Simulation summary

HSE06 gives the aluminum vacancy in θ-Al$_2$O$_3$ in C2/m, No. 12 (charge -2, spin 1/2, on the Al site with 4 O at a mean 1.77 Å, about Cs symmetry, nucleus: Al with 4 O at 1.75 to 1.80 Å, 3.13 Å from the atom with the most spin, mean of 2 alike) (remark: the isotropic part lacks core polarization) a ²⁷Al principal hyperfine constant A$_{ii}$ (smallest in magnitude) of 0.03 MHz, an intermediate-magnitude principal value of the ²⁷Al hyperfine tensor of -1.67 MHz and a principal ²⁷Al hyperfine coupling of largest magnitude of -1.73 MHz.

rev-vdW-DF2//r2SCAN+rVV10 gives the reaction SiH2Cl2(g) → SiHCl2* + H* (dissociative adsorption) at the two atoms of one dimer (bare Ge and bare Ge) on Ge(001)-(2×1):H surface, apart from the reacting sites (2.56 nm² slab cell) (remark: r2SCAN+rVV10 missed its lab check on barriers) an activation barrier from the adsorbed state of 0.61 eV, an energy of the transition state above the separated reactants of 0.22 eV, an energy barrier of the reverse step of 1.63 eV and an overall reaction barrier, maximum energy rise from any state to a subsequent state of 0.61 eV.